| crystal | system | theory | remark | ΔE‡ relative to the adsorbed reactants [eV] | relative TS energy (separated reactants = 0) [eV] | backward barrier [eV] | effective barrier (largest energy rise from an earlier to a later state along the pathway) [eV] |
|---|---|---|---|---|---|---|---|
| α-cristobalite SiO2(101) with 4.9 single silanols per nm² | etch step (*O)2SiF2 + HCOOH(g) → (*O)SiF2(OCHO) + *OH (HCOOH breaking the Si-O back bond; once the site has reacted with 1 HF), 1.63 nm² cell | HSE06-D3(BJ)//r²SCAN+rVV10 | r2SCAN+rVV10 missed its lab check on barriers; a higher saddle may lie on the way | 0.85 | 0.20 | 0.07 | 0.90 |